rev-vdW-DF2 run on TaWS4 (space group Pm), sheet, 2 layers finished: DOS within ~0.2 eV of EF = 0.460 states/eV per atom
PBE+D2 run on MgZn2O3 (space group #8) (remark: doubtful: it includes the strain energy of another functional's geometry) finished: formation energy from the elements = -1.90 eV per atom
r²SCAN run on Ca3LaSi8 (space group #115), neutral silicon vacancy (site 1 of 4), 24-site supercell, all Δμ = 0 relative to the elemental phases finished: energy of formation = 0.58 eV
GGA-PBEsol run on Li4SrN2 (space group #141), (110) surface plane, 6.7-Å-thick slab finished: avg. NN distance rNN = 1.975 Å, z_max − z_min of the slab's atomic positions = 5.589 Å, minimum atomic pair distance r_min = 1.819 Å